Simulation summary

At the r²SCAN+rVV10 level, a surface Si atom (bonded to 3 Si, and to C of the adsorbate; 1.9 Å below the adsorbate-free surface's top heavy atom) beside reacted Hf(MeCp)2Me(OMe) (split into C13H17ClHfO (with Cl from the slab, with no bond to the surface) and CH3 (on Si)) on Si(100)-(2×1), with one Cl on each dimer atom (coverage 0.42 per nm²) (remark: other products may be lower) shows a shortest Si-Si bond distance of 2.36 Å, a longest Si–Si bond of 2.41 Å and a Si–C bond length to the adsorbate of 1.87 Å.